rSCAN gives Ca2AgAu (Amm2) a density of states within about 0.2 eV of the Fermi level of 0.572 states/eV per atom and a mean Fermi velocity of 5.285 10⁵ m/s.
HSE06 gives VMoIrRh intermetallic (#47) a density of states within about 0.2 eV of the Fermi level of 0.656 states/eV per atom, a mean Fermi velocity of 6.107 10⁵ m/s, a shear modulus (Hill average) of 152.0 GPa, a Young's modulus (Hill average) of 391.8 GPa, a Poisson's ratio (Hill average) of 0.288 and a longitudinal speed of sound in a polycrystal of 6.215 km/s.